isolated neutral Zr–Xe atom pair, lowest state found, referenced to the free atoms; scalar-relativistic r2SCAN (remark: not checked against measurements; r2SCAN's free Zr atom has a configuration that isn't the lowest in CCSD(T)); pair potential V(r) at r = 1.8 Å 15.95 eV; pair potential V(r) at r = 2 Å 7.805 eV; pair potential V(r) at r = 2.2 Å 3.675 eV; pair potential V(r) at r = 2.4 Å 1.598 eV; pair potential V(r) at r = 2.6 Å 0.616 eV; pair potential V(r) at r = 2.8 Å 0.178 eV